When a substitutional cobalt impurity at the iron site in iron monoboride (Cmcm) (substitution level 1/12) is calculated with DFT-r2SCAN, the ΔE_sub is 0.2 eV.